## a free-standing (010) film of 6 cation layers cut from polar orthorhombic (Pca21) ZrO2, polar axis c, 2×1 cell, bare, doped with 1 Sr for Zr and 1 O vacancy per 54 Å² cell, dopants in the outermost cation layer
LDA on r2SCAN+rVV10 geometries results
remark: not checked against measurements
E_sol (from rock-salt SrO, releasing m-ZrO2): -1.109 eV per Sr
change in vacuum-level discontinuity on dopant incorporation (surface near the dopants minus remote surface): -1.31 eV